Computed values

With r2SCAN on HSE06 geometries, we obtain for S on O's site in monoclinic HfO2 [P21/c] (charge -1, spin 1/2, on the O site with 3 Hf at a mean 2.08 Å, about C1 symmetry, nucleus: Hf with 7 O at 2.05 to 2.24 Å, 3.49 Å from the atom with the most spin) (remark: hardly checked against measurements for such a metal; the orbital term is left out, and may be large; the isotropic part lacks core polarization) an isotropic hyperfine coupling constant of ¹⁷⁷Hf of 3.75 MHz and a ¹⁷⁷Hf anisotropic hyperfine parameter b (A∥ = a + 2b) of -0.35 MHz.